{"formula": "Ga₄SnSb₂Se", "sg": "I-42m, tetragonal", "xc": "r²SCAN", "lattice thermal conductivity along the most conductive direction at 300 K (BTE, r2SCAN) [W m⁻¹ K⁻¹]": 10.33, "lattice thermal conductivity enhancement on isotopic purification at 300 K (r2SCAN) [%]": 1.74}
{"formula": "CuCd2InSe4", "sg": "I-42m", "xc": "r²SCAN", "lattice thermal conductivity along the most conductive direction at 300 K (BTE, r2SCAN) [W m⁻¹ K⁻¹]": 6.02}
{"formula": "MgMnTe₂", "sg": "I-42d, tetragonal", "case": "temperature: 300", "xc": "r²SCAN", "remark": "without scattering by spins", "lattice thermal conductivity along the most conductive direction at 300 K (BTE, r2SCAN) [W m⁻¹ K⁻¹]": 12.32, "mean κ_lat at 300 K with no phonon–isotope scattering (r2SCAN phonon BTE) [W m⁻¹ K⁻¹]": 12.53, "phononic thermal conductivity κph parallel to the crystallographic a axis at 300 K from the BTE at the r2SCAN level [W m⁻¹ K⁻¹]": 12.32, "κL along b at 300 K (r2SCAN, phonon BTE) [W m⁻¹ K⁻¹]": 12.32, "lattice thermal conductivity κL in the c direction at 300 K from the phonon BTE with the r2SCAN functional [W m⁻¹ K⁻¹]": 11.89}
{"formula": "Ru2Ge3", "sg": "Pbcn", "xc": "r²SCAN", "lattice thermal conductivity along the most conductive direction at 300 K (BTE, r2SCAN) [W m⁻¹ K⁻¹]": 3.18}